Calculated properties

We ran r2SCAN with HSE06 band edges on Mg on Al's site in zinc-blende AlP (F-43m) (in the growth that favours it most) (remark: further charges may be stable) and found that its formation energy at the VBM for charge state +1 is 2.29 eV, its formation energy at the VBM for charge state 0 is 1.48 eV and its formation energy at the VBM for charge state -1 is 1.98 eV.